Computed values

According to DFT (r2SCAN), the As_O defect in α-quartz silica in P3221 (in its lowest form at each charge) (remark: not checked against measurements) has a defect relaxation volume for q = 0 of 31.4 Å3.
According to ωB97M-V/C-PCM//B3LYP-D4, the aqueous cleavage of the Ge-Ge bond of GeH(GeH3)F-GeH3 (a cluster model of germanium) by water (3 further explicit waters, in pure water, associative path) (remark: this method missed its lab check; in ωB97M-V/SMD it lies below a neighboring minimum, so is no barrier from that side) has a relative Gibbs energy of the third transition state (hydrogen transfer, 25 °C, separated reactants = 0) of 146.6 kJ mol⁻¹.